Simulation summary

* amorphous GaZnO_x (Ga/Zn = 1/5), Zn atom (bonded to 4 O; 2.46 Å from the defect) at interstitial H (charge +1; as a hydroxyl; nearest metals Zn at 2.3 Å, Zn at 2.5 Å, Zn at 2.5 Å, Zn at 2.6 Å and Zn at 2.7 Å): HSE06 on r2SCAN geometries (remark: such values missed their lab check; a learned potential made the glass) ⁶⁷Zn quadrupolar coupling constant C_Q -27.9 MHz
* amorphous InZnO_x (In/Zn = 1/5), Zn atom (bonded to 4 O at 1.94 to 2.00 Å) (the lower in coupling of 2 such), defect-free, melt-quenched sample 3: LAK on r2SCAN geometries (remark: such values missed their lab check; a learned potential made the glass) ⁶⁷Zn quadrupolar coupling constant C_Q -10.8 MHz
* amorphous GaZnO_x (Ga/Zn = 1/2), Zn atom (bonded to 3 O at 1.87 to 1.96 Å), defect-free, melt-quenched sample 5: r2SCAN with semicore states (remark: such values missed their lab check; a learned potential made the glass) ⁶⁷Zn quadrupolar coupling constant C_Q 50.4 MHz